First-principles data

PBEsol gives CuAlSb₄O₁₂ (P2/m) (remark: doubtful: it includes the strain energy of another functional's geometry) an energy of formation of -1.28 eV/atom.